Relaxed structures from a DFT study of interstitial Li at the C core of the 30° Shockley partial in SiC (F-43m)

They can include metastable forms and reference structures, such as a clean host or a free molecule. Learned potentials proposed many of the starting structures, and made any amorphous part.

The defect in the dipole's cell (C288LiSi288, net moment 0.9 μB), relaxed in r2SCAN:
577
Lattice="16.4965 -15.1155 0.7512 15.6266 15.1155 -0.6638 0 0 12.3218" pbc="T T T"
C 9.607 7.232 -0.274
Si 20.339 5.343 -0.169
C 20.32 7.223 -0.174
Si 11.403 7.855 -0.191
Si 22.09 7.853 -0.23
C 11.423 9.75 -0.171
C 16.852 2.196 -0.057
Si 13.274 2.826 -0.092
Si 18.616 2.828 -0.082
C 13.221 4.711 -0.145
C 18.571 4.713 -0.127
Si 15.002 5.336 -0.125
C 14.985 7.224 -0.135
Si 16.764 7.847 -0.131
C 16.768 9.735 -0.106
Si 13.218 10.371 -0.11
Si 18.543 10.356 -0.126
C 18.562 12.244 -0.075
Si 11.674 0.303 0.044
Si 16.935 0.31 0.031
C 13.268 12.262 -0.039
Si 15.065 12.898 -0.02
C 9.977 -0.367 0.116
C 13.5 -2.836 0.172
Si 9.996 -2.255 0.23
Si 20.632 -2.187 0.178
C 22.52 -5.331 0.317
C 8.28 -3.007 0.34
C 24.322 -2.759 0.332
Si 8.255 -4.831 0.36
Si 24.314 -4.679 0.386
C 6.462 -5.396 0.451
Si 4.694 -2.243 0.537
C 4.72 -0.342 0.635
Si 26.148 -2.172 0.651
Si 3.034 0.322 0.734
C 31.685 -0.322 0.843
Si 29.928 0.318 0.896
C 3.237 2.211 0.912
C 26.305 -0.284 0.953
Si 5.053 2.837 0.966
Si 26.524 2.894 1.136
C 5.098 4.721 1.057
C 26.545 4.767 1.17
Si 6.905 5.326 1.188
Si 8.709 7.876 1.24
C 7.361 -0.51 1.277
C 8.783 2.152 1.314
C 24.752 2.348 1.255
C 10.524 4.705 1.327
Si 22.993 5.385 1.286
C 22.982 7.255 1.295
Si 10.572 2.817 1.384
Si 21.27 2.843 1.399
C 15.901 4.71 1.424
C 21.235 4.728 1.363
Si 12.315 5.336 1.379
Si 17.675 5.335 1.413
C 12.303 7.227 1.363
C 17.655 7.221 1.404
Si 19.428 7.843 1.377
Si 14.091 7.851 1.402
C 14.105 9.742 1.43
C 19.424 9.725 1.397
Si 15.889 10.367 1.445
C 23.088 -0.309 1.489
Si 9.016 0.292 1.546
Si 19.6 0.318 1.549
C 14.179 2.195 1.472
C 19.515 2.204 1.462
Si 15.951 2.823 1.471
C 15.933 12.259 1.508
Si 17.717 12.892 1.494
C 12.52 -0.324 1.626
C 17.844 -0.318 1.583
Si 14.281 0.31 1.586
Si 24.727 0.528 1.59
C 14.403 -12.902 1.693
Si 16.185 -12.27 1.672
C 16.232 -10.382 1.733
Si 18.018 -9.752 1.744
Si 16.222 -4.719 1.742
C 16.173 -2.835 1.692
Si 12.613 -2.209 1.712
Si 17.943 -2.203 1.685
Si 12.691 -9.736 1.781
C 12.691 -7.856 1.8
C 18.033 -7.864 1.767
Si 14.467 -7.23 1.769
Si 19.82 -7.236 1.802
C 14.447 -5.347 1.757
C 19.812 -5.346 1.782
Si 10.89 -4.735 1.821
Si 21.598 -4.71 1.829
C 10.851 -2.849 1.787
C 21.557 -2.822 1.763
Si 7.34 -2.367 1.788
Si 23.334 -2.158 1.784
C 23.416 -7.883 1.918
Si 9.135 -7.249 1.899
C 9.121 -5.375 1.912
C 25.22 -5.329 1.963
Si 5.566 -4.781 2.004
C 5.576 -2.907 2.026
Si 27.025 -4.725 2.11
Si 5.735 0.308 2.07
C 27.066 -2.832 2.186
Si 28.882 -2.215 2.261
C 2.194 -0.327 2.276
Si 0.442 0.316 2.327
C 29.031 -0.321 2.414
Si 27.297 0.325 2.503
C 5.983 2.163 2.5
C 27.38 2.226 2.645
Si 25.661 5.385 2.732
Si 7.819 2.756 2.778
Si 23.89 2.947 2.824
C 7.813 4.667 2.766
C 23.876 4.8 2.814
Si 9.609 5.327 2.84
C 9.608 7.231 2.807
C 22.163 2.225 2.939
C 13.218 4.709 2.936
Si 20.341 5.346 2.911
C 14.986 7.224 2.945
C 20.322 7.229 2.906
Si 16.767 7.849 2.95
Si 11.403 7.857 2.89
Si 22.092 7.862 2.851
C 11.42 9.753 2.911
Si 22.222 0.332 3.039
C 11.48 2.188 2.968
C 16.855 2.197 3.022
Si 13.269 2.821 2.99
Si 18.617 2.829 2.997
C 18.573 4.715 2.953
Si 15.002 5.335 2.956
C 16.776 9.74 2.974
Si 13.215 10.372 2.972
Si 18.555 10.361 2.956
C 13.26 12.265 3.045
C 18.602 12.257 3.006
C 15.19 -0.321 3.13
C 20.486 -0.31 3.117
Si 11.588 0.31 3.14
Si 16.945 0.311 3.109
Si 15.056 12.897 3.063
C 17.062 -12.905 3.202
Si 18.855 -12.272 3.213
C 18.854 -2.833 3.25
Si 15.273 -2.206 3.22
C 9.768 -0.333 3.236
Si 13.53 -12.265 3.253
C 13.568 -10.375 3.305
C 18.907 -10.384 3.285
Si 20.701 -9.757 3.34
Si 15.347 -9.748 3.283
C 15.355 -7.861 3.305
Si 17.136 -7.233 3.304
C 11.785 -5.356 3.346
C 17.121 -5.347 3.291
Si 13.554 -4.722 3.298
Si 18.902 -4.718 3.305
C 13.51 -2.84 3.25
Si 9.951 -2.222 3.322
Si 20.628 -2.194 3.264
C 10.031 -7.864 3.411
C 20.722 -7.864 3.356
Si 11.803 -7.235 3.352
Si 22.516 -7.235 3.431
C 22.522 -5.328 3.397
C 8.16 -2.799 3.449
C 24.331 -2.749 3.409
Li 7.535 -0.647 3.409
C 6.45 -5.374 3.534
Si 8.211 -4.741 3.454
Si 24.317 -4.675 3.465
Si 4.765 -2.255 3.621
Si 26.178 -2.184 3.729
C 4.974 -0.354 3.703
Si 3.147 0.305 3.806
C 31.657 -0.322 3.929
C 26.421 -0.317 4.045
Si 29.907 0.319 3.986
Si 24.773 0.527 3.955
C 3.265 2.196 3.988
Si 5.072 2.818 4.049
C 5.105 4.711 4.132
Si 26.537 2.902 4.221
C 24.782 2.342 4.341
C 26.551 4.772 4.251
Si 6.907 5.325 4.267
Si 8.709 7.877 4.32
C 8.762 2.145 4.43
C 10.52 4.702 4.41
C 21.233 4.729 4.443
Si 22.991 5.388 4.372
C 12.303 7.226 4.442
C 22.981 7.257 4.375
C 14.182 2.195 4.55
C 19.511 2.205 4.543
Si 10.567 2.813 4.476
Si 21.266 2.845 4.482
C 15.902 4.71 4.504
Si 12.315 5.335 4.46
Si 17.676 5.335 4.494
C 17.655 7.221 4.485
Si 19.428 7.843 4.459
Si 14.092 7.85 4.483
C 14.106 9.742 4.508
C 19.424 9.724 4.483
Si 15.891 10.368 4.524
C 23.197 -0.273 4.594
Si 14.286 0.309 4.646
Si 19.588 0.319 4.639
Si 15.954 2.824 4.55
C 15.936 12.259 4.581
Si 17.721 12.893 4.568
C 12.528 -0.327 4.672
C 17.836 -0.319 4.667
C 14.396 -12.902 4.774
Si 16.18 -12.269 4.753
C 16.23 -10.38 4.813
Si 18.016 -9.749 4.825
C 18.033 -7.861 4.848
C 14.446 -5.347 4.84
Si 16.222 -4.719 4.824
C 10.852 -2.856 4.843
C 16.172 -2.835 4.774
C 21.574 -2.809 4.842
Si 12.614 -2.212 4.779
Si 17.941 -2.203 4.767
Si 12.694 -9.733 4.862
C 12.692 -7.854 4.882
Si 14.467 -7.23 4.851
Si 19.821 -7.232 4.883
C 19.816 -5.341 4.863
Si 10.891 -4.739 4.887
Si 21.605 -4.703 4.909
Si 23.363 -2.14 4.871
Si 9.016 0.32 4.9
C 23.417 -7.884 4.997
Si 9.135 -7.251 4.958
C 9.122 -5.378 4.956
C 25.219 -5.328 5.043
Si 5.566 -4.781 5.104
Si 27.023 -4.726 5.195
C 5.569 -2.91 5.157
Si 7.328 -2.343 5.151
C 27.061 -2.832 5.28
Si 28.876 -2.209 5.349
C 2.208 -0.325 5.319
Si 0.451 0.316 5.381
Si 5.722 0.305 5.382
C 29.007 -0.314 5.517
Si 27.25 0.337 5.603
C 5.962 2.182 5.605
C 7.358 -0.492 5.663
C 27.379 2.231 5.731
C 7.808 4.68 5.849
Si 25.656 5.388 5.811
Si 7.801 2.777 5.881
Si 23.895 2.905 5.892
C 23.88 4.779 5.889
Si 9.607 5.33 5.923
C 9.608 7.233 5.887
Si 22.091 7.855 5.934
C 11.503 2.188 6.048
C 22.16 2.226 6.014
C 13.223 4.713 6.017
C 18.571 4.713 6.034
Si 15.004 5.337 6.037
Si 20.339 5.343 5.992
C 14.986 7.225 6.026
C 20.321 7.224 5.987
Si 16.765 7.848 6.031
Si 11.404 7.857 5.97
C 11.424 9.751 5.99
Si 18.545 10.358 6.038
Si 22.256 0.343 6.101
C 16.853 2.197 6.104
Si 13.278 2.828 6.071
Si 18.616 2.828 6.079
C 16.77 9.736 6.056
Si 13.218 10.371 6.051
C 18.566 12.246 6.09
C 13.269 12.263 6.122
Si 15.066 12.898 6.141
C 15.174 -0.32 6.212
C 20.502 -0.304 6.18
Si 11.692 0.305 6.22
Si 16.936 0.31 6.191
C 17.066 -12.905 6.275
Si 13.528 -12.265 6.337
Si 18.86 -12.274 6.289
C 13.5 -2.837 6.331
C 18.858 -2.831 6.328
Si 15.267 -2.205 6.3
Si 20.632 -2.187 6.339
C 9.999 -0.364 6.318
C 13.568 -10.376 6.386
C 18.908 -10.385 6.359
Si 20.703 -9.763 6.417
Si 15.347 -9.748 6.364
C 15.356 -7.862 6.385
C 20.723 -7.868 6.435
Si 11.799 -7.231 6.433
Si 17.137 -7.233 6.385
C 11.776 -5.351 6.426
C 17.123 -5.347 6.371
Si 13.549 -4.72 6.379
Si 18.903 -4.716 6.385
Si 10 -2.256 6.404
C 10.023 -7.852 6.491
Si 22.516 -7.237 6.511
C 22.52 -5.332 6.478
Si 8.255 -4.828 6.536
Si 24.314 -4.679 6.547
C 8.284 -3.004 6.544
C 24.322 -2.759 6.493
C 6.463 -5.394 6.616
Si 4.699 -2.238 6.714
Si 26.148 -2.172 6.811
C 4.738 -0.34 6.816
Si 3.049 0.32 6.904
C 31.686 -0.321 7.002
C 26.305 -0.284 7.113
Si 29.929 0.318 7.056
C 3.24 2.21 7.075
Si 5.059 2.827 7.138
C 5.099 4.716 7.22
Si 26.523 2.894 7.296
C 26.545 4.766 7.329
C 7.375 -0.502 7.423
C 24.752 2.348 7.416
Si 6.905 5.327 7.352
Si 22.994 5.385 7.447
Si 8.709 7.876 7.401
C 8.787 2.147 7.483
Si 10.571 2.815 7.549
C 10.525 4.704 7.489
C 21.235 4.728 7.524
Si 12.315 5.336 7.541
C 12.304 7.227 7.524
C 22.983 7.254 7.456
Si 19.431 7.847 7.539
C 23.087 -0.309 7.649
C 14.181 2.196 7.634
C 19.515 2.205 7.623
Si 15.953 2.824 7.633
Si 21.27 2.843 7.56
C 15.903 4.711 7.585
Si 17.677 5.337 7.575
C 17.657 7.223 7.566
Si 14.092 7.851 7.564
C 14.105 9.742 7.591
C 19.43 9.73 7.559
Si 15.89 10.368 7.607
C 17.844 -0.318 7.744
Si 14.289 0.31 7.749
Si 19.6 0.319 7.71
C 15.932 12.259 7.669
Si 17.716 12.893 7.657
Si 16.185 -12.271 7.833
Si 17.943 -2.203 7.846
C 12.535 -0.326 7.792
Si 9.007 0.274 7.756
Si 24.727 0.528 7.751
C 14.403 -12.902 7.853
C 16.232 -10.382 7.893
Si 18.018 -9.753 7.905
Si 12.691 -9.736 7.941
C 18.033 -7.864 7.928
Si 14.467 -7.231 7.929
C 14.447 -5.348 7.917
C 19.812 -5.346 7.943
Si 16.222 -4.719 7.902
C 16.173 -2.834 7.852
C 21.557 -2.822 7.923
Si 12.618 -2.211 7.875
Si 23.333 -2.158 7.945
C 12.691 -7.856 7.96
Si 19.82 -7.236 7.963
Si 10.893 -4.738 7.983
Si 21.598 -4.71 7.99
C 10.86 -2.855 7.951
Si 7.358 -2.305 8.013
C 23.416 -7.882 8.08
Si 9.137 -7.252 8.06
C 9.127 -5.383 8.075
C 25.22 -5.328 8.124
Si 5.574 -4.768 8.171
C 5.589 -2.893 8.199
Si 27.025 -4.725 8.271
C 27.066 -2.832 8.347
Si 5.798 0.278 8.275
Si 28.882 -2.215 8.421
C 2.192 -0.326 8.435
Si 0.442 0.316 8.486
C 29.031 -0.321 8.574
Si 27.296 0.325 8.663
C 5.99 2.155 8.666
C 27.379 2.226 8.806
Si 7.817 2.752 8.944
C 7.813 4.667 8.926
Si 25.661 5.383 8.893
Si 23.89 2.946 8.985
C 23.877 4.799 8.975
Si 9.607 5.325 9.001
C 9.608 7.23 8.968
Si 22.094 7.863 9.012
C 11.483 2.184 9.13
C 22.163 2.225 9.1
C 13.219 4.708 9.097
C 18.573 4.715 9.114
Si 15.002 5.335 9.118
Si 20.341 5.346 9.072
C 14.986 7.224 9.106
C 20.323 7.229 9.067
Si 16.767 7.85 9.111
Si 11.402 7.856 9.051
C 16.776 9.74 9.135
C 11.42 9.753 9.072
Si 13.214 10.372 9.133
Si 18.555 10.364 9.117
Si 22.222 0.332 9.2
C 16.856 2.198 9.184
Si 13.268 2.82 9.152
Si 18.618 2.83 9.158
C 13.258 12.264 9.205
C 18.598 12.258 9.167
Si 15.054 12.897 9.223
C 15.195 -0.321 9.293
C 20.486 -0.31 9.278
Si 11.592 0.304 9.302
Si 16.947 0.311 9.271
C 17.061 -12.904 9.362
Si 13.529 -12.264 9.413
Si 18.855 -12.272 9.374
C 18.906 -10.383 9.445
Si 15.347 -9.747 9.443
C 13.514 -2.842 9.412
C 18.854 -2.832 9.41
Si 15.276 -2.206 9.381
Si 20.628 -2.194 9.424
C 9.793 -0.344 9.388
C 13.567 -10.375 9.466
Si 20.701 -9.758 9.5
C 15.355 -7.861 9.466
C 20.722 -7.864 9.517
Si 11.805 -7.237 9.513
Si 17.136 -7.233 9.465
C 11.788 -5.359 9.507
C 17.121 -5.347 9.451
Si 13.556 -4.723 9.459
Si 18.902 -4.718 9.466
Si 9.95 -2.22 9.482
C 10.033 -7.868 9.572
Si 22.516 -7.234 9.592
C 22.522 -5.328 9.558
Si 8.219 -4.741 9.615
Si 24.317 -4.675 9.626
C 8.181 -2.817 9.616
C 24.331 -2.748 9.57
C 6.455 -5.375 9.695
Si 4.763 -2.245 9.783
Si 26.178 -2.184 9.89
C 4.949 -0.351 9.871
Si 3.144 0.305 9.965
C 31.654 -0.322 10.088
Si 29.905 0.319 10.146
Si 24.773 0.526 10.116
C 3.262 2.198 10.148
C 26.421 -0.316 10.206
Si 5.072 2.815 10.207
C 5.104 4.71 10.292
Si 26.538 2.902 10.383
C 26.551 4.771 10.413
Si 6.907 5.324 10.426
C 24.782 2.342 10.502
Si 22.992 5.387 10.533
C 22.982 7.255 10.535
Si 8.708 7.876 10.48
C 8.75 2.128 10.58
Si 10.555 2.799 10.634
Si 21.266 2.844 10.643
C 10.516 4.694 10.571
C 21.233 4.729 10.604
Si 12.311 5.33 10.621
C 12.301 7.223 10.603
C 17.656 7.221 10.646
Si 14.09 7.849 10.643
Si 19.429 7.845 10.619
C 19.426 9.727 10.642
C 14.182 2.195 10.711
C 19.511 2.205 10.704
Si 15.953 2.824 10.711
C 15.902 4.71 10.665
Si 17.676 5.336 10.654
C 14.104 9.74 10.669
Si 15.889 10.367 10.684
C 15.932 12.258 10.742
Si 17.715 12.894 10.725
C 12.533 -0.329 10.834
C 17.837 -0.319 10.829
C 23.197 -0.273 10.755
Si 14.287 0.308 10.808
Si 19.589 0.318 10.8
C 14.395 -12.901 10.935
Si 16.179 -12.268 10.913
C 16.172 -2.835 10.936
Si 12.616 -2.214 10.94
Si 17.941 -2.203 10.929
C 16.229 -10.38 10.974
Si 12.694 -9.733 11.024
Si 18.015 -9.748 10.985
C 12.693 -7.854 11.044
C 18.032 -7.86 11.008
Si 14.467 -7.23 11.012
Si 19.821 -7.232 11.043
C 14.447 -5.347 11.002
C 19.815 -5.341 11.023
Si 10.894 -4.741 11.047
Si 16.222 -4.719 10.985
C 10.859 -2.86 11.002
C 21.574 -2.809 11.003
Si 23.363 -2.14 11.032
Si 8.933 0.266 10.985
Si 9.137 -7.255 11.118
C 9.128 -5.388 11.115
Si 21.604 -4.702 11.07
C 23.416 -7.884 11.158
C 25.218 -5.328 11.204
Si 5.57 -4.774 11.259
C 5.576 -2.903 11.308
Si 7.334 -2.298 11.253
Si 27.023 -4.726 11.356
C 27.061 -2.833 11.441
Si 28.875 -2.209 11.51
C 2.197 -0.324 11.476
Si 0.445 0.317 11.541
Si 5.719 0.296 11.517
C 29.007 -0.315 11.678
C 7.337 -0.49 11.849
Si 27.25 0.337 11.764
C 5.955 2.179 11.765
C 27.379 2.231 11.893
Si 7.796 2.77 12.028
C 7.806 4.677 12.007
Si 25.656 5.387 11.974
Si 23.895 2.905 12.054
C 23.88 4.778 12.051
Si 9.605 5.327 12.081
C 11.498 2.186 12.207
C 22.16 2.226 12.175
C 20.503 -0.304 12.341
Si 22.256 0.343 12.263
C 17.063 -12.904 12.436
Si 18.858 -12.272 12.446
C 15.173 -0.32 12.375
Si 13.528 -12.265 12.498
C 13.568 -10.376 12.548
C 18.907 -10.383 12.52
Si 15.347 -9.748 12.525
C 15.357 -7.862 12.547
Si 17.137 -7.232 12.546
C 17.123 -5.347 12.532
Si 13.55 -4.72 12.541
Si 18.904 -4.716 12.546
C 18.858 -2.831 12.489
Si 15.267 -2.205 12.462
Si 20.702 -9.76 12.574
C 20.722 -7.866 12.595
Si 11.799 -7.231 12.595
C 11.776 -5.35 12.589
C 10.023 -7.852 12.654
Si 22.516 -7.237 12.671
